Calculated properties

Compound	Symmetry	Theory	K$_0$ [GPa]
BaAgBiS3	P21/m	DFT (PBEsol)	48